First-principles data

With a learned potential, harmonic, on a structure that the potential relaxed and DFT didn't, we obtain for MgGa [Pm-3m] a lowest Γ-point optical phonon frequency from a machine-learned potential (negative if imaginary) of 200 cm⁻¹, a highest Γ-point phonon frequency without LO-TO splitting (machine-learning potential) of 200 cm⁻¹, a lowest phonon frequency at cell-doubling wavevectors from a machine-learning potential (negative if imaginary) of -12 cm⁻¹, a largest imaginary phonon frequency from a machine-learning potential (given as negative, 0 if none) of -13 cm⁻¹ and a maximum phonon frequency (machine-learning potential) of 238 cm⁻¹.

With a learned potential, harmonic, on a structure that the potential relaxed and DFT didn't, we obtain for TiIrGe [Pnma] (element: Ge) a lowest Γ-point optical phonon frequency from a machine-learned potential (negative if imaginary) of 76 cm⁻¹, a highest Γ-point phonon frequency without LO-TO splitting (machine-learning potential) of 304 cm⁻¹, a lowest phonon frequency at cell-doubling wavevectors from a machine-learning potential (negative if imaginary) of 54 cm⁻¹, a largest imaginary phonon frequency from a machine-learning potential (given as negative, 0 if none) of 0 cm⁻¹, a maximum phonon frequency (machine-learning potential) of 307 cm⁻¹ and an average vibrational frequency calculated with a machine-learned force field of 182 cm⁻¹.